MoNTa (P4/nmm, No. 129), Se_N center, 12.5% Se | DFT-HSE06 | N(E) within ~0.4 eV of EF 0.214 states/eV per atom
MoN (P3m1), Re substituting for Mo, 1 in 18 | DFT-PBEsol | N(E) within ~0.4 eV of EF 0.559 states/eV per atom
Ag3LaPt2 (P6/mmm, No. 191), Ag_Pt^{×} center, 36-atom cell | r2SCAN+D3(BJ)+SOC | N(E) within ~0.4 eV of EF 0.370 states/eV per atom
CrS6Ta2 (C2/m, No. 12), v_Ta^{×} center, 36-atom cell | r2SCAN+rVV10 (remark: doubtful: the average over energy may be far from the value at the Fermi level itself, and can even change the other way) | N(E) within ~0.4 eV of EF 0.107 states/eV per atom | near-EF spin polarization 45.57 %